Simulation summary

Hg₃As₂O₆ [P312]
functional: DFT-r2SCAN
net spin moment: 0.00 μB/atom

HgPb₂Br₆ [P1̄]
functional: DFT-r2SCAN
electron effective mass: 1.41 m0